{"formula": "CoO3V", "sg": "P-1", "case": "u: Co 0 V 0", "xc": "r2SCAN+U with 0 eV on Co and 0 eV on V", "O₂ evolution overvoltage [V]": 0.60, "reaction Gibbs energy ΔG of the OH-to-O step [eV]": 1.48, "ΔG(*OH) [eV]": 0.15}
{"formula": "Fe2GaMnO6", "sg": "P-1", "xc": "r2SCAN+U", "O₂ evolution overvoltage [V]": 0.88, "reaction Gibbs energy ΔG of the OH-to-O step [eV]": 2.11, "ΔG(*OH) [eV]": 1.09}
{"formula": "O6Ru2Sr", "sg": "P-31m", "xc": "DFT (r2SCAN)", "O₂ evolution overvoltage [V]": 0.65, "reaction Gibbs energy ΔG of the OH-to-O step [eV]": 1.16, "ΔG(*OH) [eV]": 0.85, "absolute difference between 1.6 eV and the free energy change of the OH-to-O step [eV]": 0.44}
{"formula": "tephroite (Mn2O4Si)", "xc": "r2SCAN+U", "O₂ evolution overvoltage [V]": 0.48, "reaction Gibbs energy ΔG of the OH-to-O step [eV]": 1.71, "ΔG(*OH) [eV]": 0.53, "absolute difference between 1.6 eV and the free energy change of the OH-to-O step [eV]": 0.11}
{"formula": "MnNiO2", "sg": "R-3m", "xc": "r2SCAN+U", "O₂ evolution overvoltage [V]": 0.83, "reaction Gibbs energy ΔG of the OH-to-O step [eV]": 2.06, "ΔG(*OH) [eV]": 0.94, "absolute difference between 1.6 eV and the free energy change of the OH-to-O step [eV]": 0.46}
{"formula": "spinel Fe2MnO4", "sg": "Fd-3m", "xc": "r2SCAN+U", "O₂ evolution overvoltage [V]": 0.63, "reaction Gibbs energy ΔG of the OH-to-O step [eV]": 1.57, "ΔG(*OH) [eV]": 1.86}
{"formula": "CaMn2Na2O12SiV2", "sg": "I41/acd", "xc": "DFT (r2SCAN)", "O₂ evolution overvoltage [V]": 0.83, "reaction Gibbs energy ΔG of the OH-to-O step [eV]": 1.15, "ΔG(*OH) [eV]": 0.25, "absolute difference between 1.6 eV and the free energy change of the OH-to-O step [eV]": 0.45}
{"formula": "Cr4FeO8Zn", "sg": "F222", "xc": "r2SCAN+U", "O₂ evolution overvoltage [V]": 0.59, "reaction Gibbs energy ΔG of the OH-to-O step [eV]": 1.08, "ΔG(*OH) [eV]": 0.50, "absolute difference between 1.6 eV and the free energy change of the OH-to-O step [eV]": 0.52}
{"formula": "O4RhV", "sg": "P21", "xc": "r2SCAN+U", "O₂ evolution overvoltage [V]": 0.31, "reaction Gibbs energy ΔG of the OH-to-O step [eV]": 1.54, "ΔG(*OH) [eV]": 0.60, "absolute difference between 1.6 eV and the free energy change of the OH-to-O step [eV]": 0.06}
{"formula": "Sr2MnMoO6", "sg": "P21/c", "xc": "r2SCAN+U", "O₂ evolution overvoltage [V]": 1.02, "reaction Gibbs energy ΔG of the OH-to-O step [eV]": 1.37, "ΔG(*OH) [eV]": -0.91, "absolute difference between 1.6 eV and the free energy change of the OH-to-O step [eV]": 0.23}
{"formula": "O7P2V", "sg": "P21", "xc": "r2SCAN+U", "O₂ evolution overvoltage [V]": 1.00, "reaction Gibbs energy ΔG of the OH-to-O step [eV]": 1.11, "ΔG(*OH) [eV]": 0.65, "absolute difference between 1.6 eV and the free energy change of the OH-to-O step [eV]": 0.49}
{"formula": "CoLa2O6Sn", "sg": "P21/c", "xc": "r2SCAN+U", "O₂ evolution overvoltage [V]": 0.50, "reaction Gibbs energy ΔG of the OH-to-O step [eV]": 1.73, "ΔG(*OH) [eV]": 0.66, "absolute difference between 1.6 eV and the free energy change of the OH-to-O step [eV]": 0.13}